We ran r2SCAN with spin–orbit coupling on Ir3VTi4 in No. 47 and found that its vanadium orbital moment m_orb for S ∥ c is 0.002 Bohr magnetons and its orbital magnetic moment of vanadium with spins along the b axis is 0.005 Bohr magnetons. We ran r2SCAN with spin–orbit coupling on Zr3MnIr2 in P4/mmm and found that its manganese orbital moment m_orb for S ∥ c is 0.011 Bohr magnetons, its iridium orbital moment m_orb for S ∥ c is 0.010 Bohr magnetons, its orbital magnetic moment of manganese with spins along [110] is 0.006 Bohr magnetons and its orbital magnetic moment of iridium with spins along [110] is 0.021 Bohr magnetons. We ran r2SCAN with spin–orbit coupling on PdNiFe in No. 107 and found that its iron orbital moment m_orb for S ∥ c is 0.056 Bohr magnetons, its palladium orbital moment m_orb for S ∥ c is 0.027 Bohr magnetons, its Fe orbital moment for magnetization along the a axis is 0.053 Bohr magnetons and its Pd orbital moment for magnetization along the a axis is 0.027 Bohr magnetons. We ran r2SCAN with spin–orbit coupling on CrLiGeS3 in No. 11 and found that its orbital magnetic moment of chromium with spins along the b axis is -0.016 Bohr magnetons and its local orbital moment on Cr with [1 0 0.16] as the spin quantisation axis is -0.016 Bohr magnetons.